| Crystal | Symmetry | Theory | Shear modulus [GPa] | Young's modulus [GPa] |
|---|---|---|---|---|
| ordered OsGe0.5Si0.5 | P2_1 | r2SCAN | 80 | 214 |
| CaRh3Si2 | Imma | r2SCAN | 89 | 226 |
| Al4GeP3 | P-43m | r2SCAN | 7 | 20 |
| RhAuPb2 | P-3m1 | r2SCAN | 26 | 72 |
| As3Ga3TeZn | R3m | r2SCAN+rVV10 | 39 | 99 |
| Fe3MnN4 | P-4m2 | r2SCAN | 56 | 151 |
| Al3Co2GaMn2 | C2/m | r2SCAN | 82 | 203 |
| CsLaTe2 | Pmmn | r2SCAN+rVV10 | 10 | 27 |
| As2O8Ra3 | P-3m1 | r2SCAN | 20 | 52 |
| ScHfTi2N4 | C2/m | r2SCAN | 187 | 453 |
| B5DyMgO10 | P2_1/c | r2SCAN | 76 | 198 |
| Li2N8Sc2Zr5 | P-3m1 | r2SCAN | 137 | 335 |
| Al2GeTi | I4/mmm | r2SCAN | 82 | 199 |
| HfNi6W | P6_3/mmc | r2SCAN | 86.3 | 230 |
| Lu2Ni2I | P63/mmc | r2SCAN | 24 | 63 |
| MnUO4 (manganese uranate) | Cmmm | r2SCAN | 56 | 149 |
| Ge3Hf3Pd | C2/m | r2SCAN | 63 | 165 |
| N6Nd4O5Si4 | P2_13 | r2SCAN | 60 | 156 |
| α-cuprous aluminum tetrachloride | - | r2SCAN+rVV10 | 10 | 25 |
| Cu6O8Y | Fm-3m | r2SCAN | 45 | 123 |
| CuKO3Rb4 | Immm | r2SCAN | 8 | 21 |
| LaTh2Sc | P4/mmm | r2SCAN | 26 | 67 |
| Li2B6C15N3 | P-62m | r2SCAN | 89 | 217 |
| Cu12Ga3Rh | Pmm2 | r2SCAN | 51 | 138 |